Simulation summary

rhombohedral Fe5Ir3 (No. 166) by r2SCAN+rVV10 -> heat of formation 0.0 eV/atom
rhombohedral Co3Al4 (No. 166) by DFT-r2SCAN -> heat of formation -0.4 eV/atom
Hf2Cr2C3 (C2/m) by DFT-r2SCAN -> heat of formation -0.6 eV/atom
hexagonal Hf5Si3 (No. 193) by DFT-r2SCAN -> heat of formation -0.8 eV/atom [expt.: formation enthalpy -133.5 kcal/mol (298 K)]
orthorhombic La2Sn3Bi3 (No. 47) by r2SCAN+rVV10 -> heat of formation -0.6 eV/atom
cubic Y2AuSn (No. 225) by r2SCAN+rVV10 -> heat of formation -0.8 eV/atom
orthorhombic DyFe2B2 (No. 70) by DFT-r2SCAN -> heat of formation -0.3 eV/atom
Tl2B12H12 (Fm-3) by r2SCAN+rVV10 -> heat of formation -0.2 eV/atom
orthorhombic Zr3ZnO (No. 63) by DFT-r2SCAN -> heat of formation -1.3 eV/atom
PbHgS (Cmme) by r2SCAN+rVV10 -> heat of formation -0.4 eV/atom
IrCu2Ga7 (P4/mnc) by DFT-r2SCAN -> heat of formation -0.2 eV/atom
tetragonal Sc5SiSe4 (No. 87) by DFT-r2SCAN -> heat of formation -1.7 eV/atom
SrO3 (P-421m) by rev-vdW-DF2 -> heat of formation -1.5 eV/atom
cubic Ti2TaTl (No. 225) by DFT-r2SCAN -> heat of formation 0.1 eV/atom
orthorhombic Rb2Ag2SnTe4 (No. 42) by r2SCAN+rVV10 -> heat of formation -0.6 eV/atom
orthorhombic Mg2TaN3 (No. 36) by r2SCAN+rVV10 -> heat of formation -1.3 eV/atom
2H-silver aluminate by r2SCAN+U -> heat of formation -2.3 eV/atom
Ba3Mo2O7 (I4/mmm) by DFT-HSE06 -> heat of formation -2.5 eV/atom
Hf3TaC4 (R-3m) by DFT-r2SCAN -> heat of formation -1.0 eV/atom
matlockite-type calcium hydride bromide by optB86b-vdW -> heat of formation -1.4 eV/atom
trigonal Ho3N2 (No. 164) by DFT-r2SCAN -> heat of formation -1.6 eV/atom
monoclinic CsAgTe3 (No. 15) by r2SCAN+rVV10 -> heat of formation -0.5 eV/atom
rhombohedral ScAlCO (No. 166) by rev-vdW-DF2 -> heat of formation -1.5 eV/atom
D022 niobium trialuminide (No. 139) by r2SCAN+rVV10 -> heat of formation -0.5 eV/atom
NiAl2 (I4/mmm) by DFT-r2SCAN -> heat of formation -0.5 eV/atom
hexagonal CaPd6Sn4 (No. 187) by r2SCAN+rVV10 -> heat of formation -0.6 eV/atom
orthorhombic Pr2GeAs (No. 63) by DFT-r2SCAN -> heat of formation -1.3 eV/atom
tetragonal LiMg2GaSe4 (No. 121) by r2SCAN+rVV10 -> heat of formation -1.2 eV/atom
tetragonal MgZnSnO4 (No. 91) by r2SCAN+rVV10 -> heat of formation -2.2 eV/atom
Tl5Pb4 (I4/mmm) by DFT-r2SCAN -> heat of formation 0.0 eV/atom
tetragonal Li2MgTiO4 (No. 119) by DFT-HSE06 -> heat of formation -2.7 eV/atom
monoclinic Cu2CdSiSe2S2 (No. 5) by DFT-HSE06 -> heat of formation -0.6 eV/atom